Simulation summary

Si: silicon with 3 O added, structure 44a588 by PBEsol -> ΔE vs. initial structure -0.68 eV